* Sn2InAg9 [P-6m2, #187], -1.5% biaxial strain in the (0001) plane: DFT (r2SCAN) lattice parameter a 3.025 Å, c 28.66 Å, crystal density 9.670 g cm⁻³, ⟨d_NN⟩ 2.908 Å, distance from tin to the closest atom in its first coordination shell 3.025 Å, distance from tin to the furthest atom in its first coordination sphere 3.078 Å
* CaCu5-type lanthanum pentanickel, +2.25% shear strain between [0001] and [11-20]: DFT (PBEsol) ⟨d_NN⟩ 2.474 Å, distance from nickel to the closest atom in its first coordination shell 2.397 Å, distance from nickel to the furthest atom in its first coordination sphere 2.457 Å
* InAu2 [C2/m, #12]: DFT (r2SCAN) calculated bandgap 0.0 eV
* Mg3GeZn3O7 [R3m, #160]: DFT (PBEsol) harmonic average of the effective mass of holes over crystal directions 2.527 m₀
* Rh5VNb4 [P4/mmm, #123], +1.5% biaxial strain in the (001) plane, other dimensions held: DFT (r2SCAN) electronic DOS in a window of about ±0.2 eV centered on the Fermi energy 0.909 states/eV per atom, average in-plane stress (σ_xx + σ_yy)/2 (tensile > 0) 7.224 GPa
* MnBaAs [P4/nmm, #129], on the lattice of BaMnP: MS2 magnetic moment 0.6 Bohr magnetons per atom
* TiGeSe [P4/nmm, #129]: DFT (r2SCAN) formation energy from the elements -0.9 eV/atom
* AgIrS2 [P-3m1]: HISS minimum optical phonon frequency ω_min at the Γ point (imaginary modes negative) -26.21 cm-1